* scandium disilicate (space group C2/m), at the lattice parameters of Y2Si2O7: PBEsol calculated minimum vertical band gap 3.951 eV
* zinc-blende gallium antimonide, P = 8 GPa: PBEsol lattice parameter a 5.876 Å, ρ 6.270 g/cc, mean nearest-neighbour distance 2.544 Å, shortest Ga–neighbor distance in the first coordination shell 2.544 Å, distance from Ga to its farthest first-shell neighbor 2.544 Å, ΔV/V0 -10.96 %; vs measured: GaSb (F-43m) at ambient pressure: density = 5.61 g/cm³ (300 K); GaSb (zincblende, F-43m) at ambient pressure: a = 6.095 Å